DFT results

anatase TiO2 with 2 Ga for Ti and 1 W for Ti in 16 formula units, lowest arrangement found, stress-free, space group P-4m2, the ideal anatase cell's axes a ≤ b / DFT-PBEsol (remark: the same calculation in PBEsol on the r2SCAN+rVV10 structure missed its lab check) / optical permittivity along a 6.40 / optical permittivity along b 6.40 / optical permittivity along c 5.93
F⁻-induced Si–H bond scission in the SiGe model cluster Si(GeH3)2F–H in water, explicit solvation by 3 further H2O, 1 mol dm⁻³ etchant, by an associative mechanism / PBE0-D3(BJ)/SMD//B3LYP-D4 (remark: this method missed its lab check; the change with temperature is unreliable) / log10 of the Eyring rate per bond in s⁻¹ (80 °C, 1 mol/L of etchant) -2.1
gas-phase reaction B(OiPr)3 + H2O → B(OH)(OiPr)2 + iPrOH / PBE0-D3(BJ) / magnitude of the transition state's imaginary frequency 1216 cm-1 / O-H distance in the transition state (breaking bond) 1.208 Å / B-O distance in the transition state (breaking bond) 1.574 Å / O-H distance in the transition state (forming bond) 1.217 Å / B-O distance in the transition state (forming bond) 1.611 Å
amorphous Ta2O5 with 4.7 OH per nm², HfCl4 adsorbed on a full inhibitor layer of acetylacetone (enol) (bound by Hacac + OH* → C5H7O2* + H2O; 3.1 per nm²), less one molecule per cell,, 1.27 nm² cell / optB88-vdW//r2SCAN+rVV10 (remark: not checked against measurements; one patch of a glass that a learned potential made; the slab has a lower form) / molecular adsorption energy (negative if bound) -2.51 eV
gaseous Al(OSi(OSiH3)2(OCH(CH3)2))(CH3)2 / ωB97X-D3(BJ) / dipole moment 2.31 D
amorphous In-Ga-Zn-O (In:Ga:Zn = 1:1:2), O atom (bonded to 1 In, 1 Ga and 1 Zn at 1.82 to 2.03 Å), pristine, quenched model 2 / DFT (r2SCAN) (remark: such values missed their lab check; a learned potential made the glass) / quadrupole coupling C_Q of ¹⁷O 4.68 MHz / field-gradient asymmetry η 0.35
cubic rhodium aluminide (Pm-3m), Al on the Rh site (Al_Rh) / r2SCAN + dilute-defect thermodynamics (remark: not checked against measurements) / effective (Arrhenius) formation energy at 300 °C (stoichiometric crystal) 3.04 eV / effective (Arrhenius) formation energy at 300 °C (0.2 at.% excess Al) 1.36 eV / effective (Arrhenius) formation energy at 300 °C (0.2 at.% excess Rh) 4.73 eV
amorphous In-Ga-Zn oxide (In:Ga:Zn = 1:3:2), O atom (bonded to 1 In, 1 Ga and 1 Zn; 2.92 Å from the defect) at an O vacancy (charge +2; the missing O was bonded to 2 In, 1 Ga and 1 Zn; nearest metals In at 2.1 Å, Ga at 2.2 Å, Zn at 2.5 Å, Zn at 3.6 Å and In at 3.6 Å) / DFT (r2SCAN) (remark: not checked against measurements; a learned potential made the glass; without the cell's charged background, about 0.2 eV higher per unit of positive charge; with the core hole its sign may differ) / initial-state O 1s binding-energy shift (relative to its element's mean in the defect-free film) 0.02 eV / initial-state O 1s binding-energy shift (relative to the same atom without the defect) 0.23 eV